compound; system; theory; hafnium–carbon distance for the bond that the reaction cleaves [Å]; Mayer bond order for the hafnium–carbon bond that undergoes cleavage in the reaction; H-O distance (shorter bond that the reaction breaks) [Å]; H-O Mayer bond order (shorter bond that the reaction breaks); H-O distance (longer bond that the reaction breaks) [Å]; H-O Mayer bond order (longer bond that the reaction breaks)
transition state of the gas-phase reaction Hf(CH3O)3Cp + HOSiH2OSiH2OH → Hf(OSiH2OSiH2OH)(CH3O)3 + CpH; "singlet path, step 2 of 2; path: direct proton transfer from the second OH; second reactant: a molecular model of a pair of neighbouring silanols; surface modeled: silica"; ωB97X-D3(BJ); 2.96; 0.27; 1.22; 0.44; 2.67; 0.00